DFT-HSE06 gives cubic CsNbCl<sub>6</sub> (F-43m) a ρ of 2.445 g/cm^3, an average nearest-neighbor distance of 2.532 Å, a lattice parameter along the a axis of 10.60 Å and an average nearest-neighbor distance at the 6-coordinate Nb site of 2.356 Å. DFT-r2SCAN gives tetragonal NiGe (I4/mmm) a ρ of 7.926 g/cm^3, an average nearest-neighbor distance of 2.370 Å, a lattice parameter along the a axis of 2.970 Å, a cell length c of 12.48 Å and a minimum distance from Ni to any other atom of 2.370 Å. DFT-PBEsol predicts that rhombohedral NiGaF<sub>6</sub> (R-3) (AFM stacking of FM (10-11) layers) has a ρ of 4.511 g/cm^3 and an average nearest-neighbor distance of 1.846 Å. DFT-PBEsol predicts that triclinic SrCaCo<sub>4</sub>Al<sub>4</sub>N<sub>8</sub> (P1) has a ρ of 4.992 g/cm^3, an average nearest-neighbor distance of 1.919 Å, a lattice parameter along the a axis of 5.800 Å, a unit cell dimension b of 5.857 Å, a cell length c of 6.134 Å and an average nearest-neighbor distance at the 4-coordinate Co site of 2.015 Å. r2SCAN+D3(BJ) gives orthorhombic ScAlTe<sub>3</sub> (Cmc2<sub>1</sub>) a ρ of 4.821 g/cm^3, an average nearest-neighbor distance of 2.660 Å, a lattice parameter along the a axis of 4.145 Å, a unit cell dimension b of 21.94 Å, a cell length c of 6.888 Å and an average nearest-neighbor distance at the 4-coordinate Al site of 2.623 Å. DFT-PBEsol gives tetragonal CoPt<sub>5</sub>Zn<sub>4</sub> (P4/mmm) a ρ of 15.60 g/cm^3, an average nearest-neighbor distance of 2.642 Å, a lattice parameter along the a axis of 2.795 Å, a cell length c of 17.65 Å and an average nearest-neighbor distance at the 12-coordinate Co site of 2.670 Å. Measurements on CoS (P63/mmc) find a density of 5.95 g/cm³. DFT-r2SCAN predicts that CoS (I4/m) has a ρ of 5.528 g/cm^3, an average nearest-neighbor distance of 2.182 Å, a lattice parameter along the a axis of 8.294 Å, a cell length c of 3.179 Å and an average nearest-neighbor distance at the 5-coordinate S site of 2.246 Å. rev-vdW-DF2 gives ordered SrTe<sub>0.5</sub>Se<sub>0.5</sub>S (Pm, monoclinic) a ρ of 4.411 g/cm^3, an average nearest-neighbor distance of 2.679 Å, a lattice parameter along the a axis of 4.257 Å, a unit cell dimension b of 4.121 Å, a cell length c of 9.587 Å and a conventional-cell β of 93.53 degrees. DFT-r2SCAN gives orthorhombic Al<sub>7</sub>P<sub>3</sub>As<sub>3</sub>Sb (Imm2) a ρ of 3.290 g/cm^3, an average nearest-neighbor distance of 2.430 Å, a lattice parameter along the a axis of 4.003 Å, a unit cell dimension b of 4.004 Å, a cell length c of 39.56 Å and an average nearest-neighbor distance at the 4-coordinate Al site of 2.452 Å. DFT-HSE06 predicts that SrCa2MoN4 (Pmn21) has a ρ of 3.804 g/cm^3, an average nearest-neighbor distance of 2.031 Å, a lattice parameter along the a axis of 7.764 Å, a unit cell dimension b of 6.484 Å, a cell length c of 5.545 Å and an average nearest-neighbor distance at the 4-coordinate Mo site of 1.861 Å. DFT-PBEsol gives RhNi6Cu5 (Immm) a ρ of 9.700 g/cm^3, an average nearest-neighbor distance of 2.474 Å, a lattice parameter along the a axis of 3.512 Å, a unit cell dimension b of 7.102 Å, a cell length c of 10.61 Å and an average nearest-neighbor distance at the 12-coordinate Rh site of 2.513 Å. DFT-r2SCAN predicts that rhombohedral Pb<sub>5</sub>Si<sub>8</sub>C (R3m) has a ρ of 6.566 g/cm^3, an average nearest-neighbor distance of 2.483 Å, a lattice parameter along the a axis of 3.407 Å, a cell length c of 96.06 Å and an average distance from the Pb site to the atoms in its nearest-neighbour shell of 3.129 Å.